| compound | symmetry | system | functional | remark | result | lab value |
|---|---|---|---|---|---|---|
| CsBrF2 | R-3m, No. 166 | - | DFT (r2SCAN) | - | average electron effective mass 1.27 m_0 | - |
| SiC | P3m1, No. 156 | -1% (11-20) biaxial strain | revTPSS | - | average electron effective mass 0.34 m_0 | unstrained SiC (α, wurtzite, P63mc): electron mass = 0.6 m_e |
| RbLi2BiCl6 | R-3, No. 148 | - | SevenNet-l3i5 (machine-learned potential) | - | elastic stiffness constant C44 4.59 GPa; Voigt-Reuss-Hill Poisson ratio ν_VRH 0.299; polycrystalline longitudinal sound velocity 2.839 km s⁻¹; polycrystalline shear wave velocity 1.519 km s⁻¹; Θ_D (elastic) 160.7 K | - |
| Cd5OTe4 | I-4m2, No. 119 | external pressure of 2 GPa | r2SCAN0 | - | computed E_g 2.25 eV | - |
| C16H20S2 | P-1 | at 1 GPa | DSH | - | computed E_g 4.47 eV | - |
| Ba3Ge2Si2 | Immm, No. 71 | external pressure of 4.5 GPa | DFT-LDA | - | DOS within ~0.2 eV of E_F 0.555 states/eV per atom | - |
| AgCNS | C2/c, No. 15 | applied [100]–[010] shear of +6.75% | DFT (r2SCAN) | - | average electron effective mass 0.75 m_0 | - |
| wurtzite ZnO | P63mc | +2.25% shear strain between [11-20] and [1-100] | Tersoff (force field) | - | strain-induced change in total energy 0.872 meV/atom; shear stress component 0.991 GPa | - |
| Hf2InP | P6_3/mmc, No. 194 | - | LDA (VWN) | - | computed E_g 0.00 eV | - |
| SnTi3C2Se2 | P3m1, No. 156 | external pressure of 6 GPa | DFT (r2SCAN) | - | DOS within ~0.2 eV of E_F 0.362 states/eV per atom | - |
| HfZr2Pt2NiAl3 | Amm2, No. 38 | - | HSE12s | - | DOS within ~0.4 eV of E_F 0.286 states/eV per atom | - |
| Mg2NiGaO6 | R3 | - | hybrid DFT (HSE06) | - | computed E_g 0.00 eV | - |
| paramelaconite (Cu4O3) | - | ε_[100] = +0.75%, uniaxial | DFT (PBEsol) | - | magnetic moment per atom 0.13 μB/atom | - |
| MgMnGe | P4/nmm | - | DFT (r2SCAN) | doubtful | lowest q = 0 optical phonon frequency ν_opt (minus sign if imaginary) 125.5 1/cm | - |
| Mn3Ag11 | C2/m | - | PBEsol+DMFT | - | computed E_g 0.00 eV | - |
| Ca2ZrTiO6 | P4/mmm, No. 123 | - | rigid-ion Morse (force field) | without LO-TO splitting | top zone-centre optical mode 1045 1/cm | - |
| Sc2GeSe4 | P1, No. 1 | P1 site ordering, fraction of unlike pairs = 61% | PET-OMat-S (machine-learned potential) | - | cell volume per atom 24.6 A^3/atom | - |
| Cr7Ga | I4/mmm, No. 139 | - | DFT (r2SCAN) | doubtful | elastic stiffness constant C13 43.60 GPa; elastic stiffness constant C33 246.6 GPa; elastic stiffness constant C44 127.0 GPa; maximum spin magnetic moment on a single atom 2.791 μ_B; Voigt-Reuss-Hill Poisson ratio ν_VRH 0.115; polycrystalline longitudinal sound velocity 6.322 km s⁻¹ | - |
| K3Na2AuO2Te | P-4m2 | +1% biaxial strain in the (001) plane | hybrid DFT (HSE06) | - | cell volume per atom 27.4 A^3/atom | - |
| CoCrS2Br2 | - | 2D sheet | DFT-LDA | - | magnetic moment per atom 0.50 μB/atom | - |
| In4Al2N3As3 | P3m1 | - | DFT (r2SCAN) | - | cell volume per atom 19.7 A^3/atom | - |
| TiSn3S7Te | P3m1, No. 156 | ε_[11-20] = +1.2%, uniaxial | hybrid DFT (HSE06) | doubtful: the average over energy may be far from the value at the Fermi level itself, and can even change the other way | DOS within ~0.4 eV of E_F 0.178 states/eV per atom | - |
| LiAs3O8 | C2/m, No. 12 | - | DFT (r2SCAN) | doubtful | direction-averaged hole mass m_h (harmonic mean) 2.416 m_0 | - |
| CdSe | Cmcm, No. 63 | - | rev-vdW-DF2 | - | DOS within ~0.2 eV of E_F 0.077 states/eV per atom | - |